Calculated properties

anatase-type ZrO2 by DFT-PBEsol => energy relative to the Pca21 structure 34.79 meV/atom